DFT results

SiH3N(CH3)2 adsorbed on Ru/Si-terminated CsCl-type RuSi(110) precovered with 14.4 Si per nm² (0.97 nm² cell) was studied in rev-vdW-DF2, where its C–N bond length in the adsorbate equals 1.48 Å, its N–Si bond length in the adsorbate equals 1.79 Å and its r_max(Si–H), adsorbate-internal bonds equals 1.50 Å.